r²SCAN run on ScPdCu3Ni (R3m), ε_biax = +1.5% in the (0001) plane finished: strain component in the direction normal to (0001) = -1.280 %
r²SCAN run on ZnMn2CrO6 (R3), ε_biax = +0.75% in the (0001) plane finished: strain component in the direction normal to (0001) = -0.733 %
GGA-PBEsol run on Co2PtNi3 (P3m1), -1.2% biaxial strain in the (0001) plane finished: strain component in the direction normal to (0001) = 0.772 %
r²SCAN run on Pt9LiAg2 (P-3m1), ε_biax = -1.6% in the (0001) plane finished: strain component in the direction normal to (0001) = 1.512 %
r²SCAN run on MgHg3S2Se2 (R3m), +1% biaxial strain in the (0001) plane finished: strain component in the direction normal to (0001) = -0.906 %
r²SCAN run on PbSb2O6 (P-31m), -3% biaxial strain in the (0001) plane finished: strain component in the direction normal to (0001) = 3.538 %
r2SCAN+D3(BJ) run on TiSnTaS6 (R3), ε_biax = -0.8% in the (0001) plane finished: strain component in the direction normal to (0001) = 0.412 %
r²SCAN run on Hf6NO (P-3), ε_biax = +1% in the (0001) plane finished: strain component in the direction normal to (0001) = -0.698 %
HSE06 run on MnCr2SiSe6 (R3), ε_biax = -2% in the (0001) plane finished: strain component in the direction normal to (0001) = 1.702 %
HSE06 run on Al6BAs7 (R3m), ε_biax = +1.5% in the (0001) plane finished: strain component in the direction normal to (0001) = -0.693 %
r²SCAN run on Mn5Si3 (P63/mcm), ε_biax = -1% in the (0001) plane finished: strain component in the direction normal to (0001) = 0.624 %
HSE06 run on InAl3Sb2As2 (R3m), ε_biax = -1.5% in the (0001) plane finished: strain component in the direction normal to (0001) = 0.815 %
HSE06+D3 run on In2Al2STe3 (P3m1), ε_biax = -1% in the (0001) plane finished: strain component in the direction normal to (0001) = 0.554 %
r2SCAN+rVV10 run on As2Ga2S3Te3 (R3m), ε_biax = -0.5% in the (0001) plane finished: strain component in the direction normal to (0001) = 0.577 %
rev-vdW-DF2 run on VSn3Se8 (P-3m1), -0.75% biaxial strain in the (0001) plane finished: strain component in the direction normal to (0001) = 0.814 %
r2SCAN+rVV10 run on PbBi2S4 (R-3m), ε_biax = -1% in the (0001) plane finished: strain component in the direction normal to (0001) = 1.075 %
HSE06 run on CsLaSTe (R3m), ε_biax = -3.6% in the (0001) plane finished: strain component in the direction normal to (0001) = 2.421 %
r²SCAN run on SnGe4Si7 (P3m1), +1.5% biaxial strain in the (0001) plane finished: strain component in the direction normal to (0001) = -0.556 %
r2SCAN+rVV10 run on Ge2Ga2Te5 (P-3m1), ε_biax = +1% in the (0001) plane finished: strain component in the direction normal to (0001) = -0.969 %
GGA-PBEsol run on Mn2Ga3 (P-3m1), ε_biax = -1.2% in the (0001) plane finished: strain component in the direction normal to (0001) = 0.398 %
r2SCAN+D3(BJ) run on HfZr3STe7 (P3m1), -1.6% biaxial strain in the (0001) plane finished: strain component in the direction normal to (0001) = 0.842 %
r2SCAN+rVV10 run on Nb4WSe10 (R3m), ε_biax = +1.5% in the (0001) plane finished: strain component in the direction normal to (0001) = -0.662 %
r²SCAN run on CsTlTaCl6 (P3m1), ε_biax = +1.5% in the (0001) plane finished: strain component in the direction normal to (0001) = -0.710 %
r²SCAN run on La6CoSn2 (P-62m), ε_biax = -0.75% in the (0001) plane finished: strain component in the direction normal to (0001) = 0.812 %